Simulation summary

We ran MACE-MPA-0 (machine-learned potential) on Hg1 O3 Ti1 in R$\bar{3}$ and found that its formation energy from the elements is -2.03 eV per atom.
When Bi3 O4 Se2 Y1 in Amm2 (under biaxial strain of +1% in the (001) plane) is calculated with PET-MAD-S 1.6 (machine-learned potential), the mean atomic volume is 18.6 Å³ per atom.